First-principles data

| Crystal | Space group | Method | Formation energy [eV/atom] |
|---|---|---|---|
| ordered Cs2PtSTe0.5Se0.5 | #8 | DFT (LDA) | -0.98 |